Computed values

r2SCAN meta-GGA predicts that an N dangling bond (backed by two Si) with added F near the interface of nitrided SiO2 on Si0.75Ge0.25(110) strained to Si (in the Si0.75Ge0.25, 0.2 Å away from interface 2) (remark: one site in one model; the defect moves or rebonds away from this site; the site was built around H, so may be tight; a lower structure may be missing; not checked against measurements) has a passivation reaction energy (negative if exothermic) exchanging atoms with F2 molecules (Fermi level at mid-gap of Si0.75Ge0.25) of -0.28 eV and a passivation reaction energy (negative if exothermic) from HF, releasing 1/2 H2 (Fermi level at mid-gap of Si0.75Ge0.25) of 2.54 eV.